Calculated properties

crystal	space group	system	functional	hole effective mass (harmonic mean over directions) [m0]
ordered In₀.₆₂₅Al₀.₃₇₅N	C2/m, #12	-0.5% equibiaxial strain in (010)	SCAN	0.686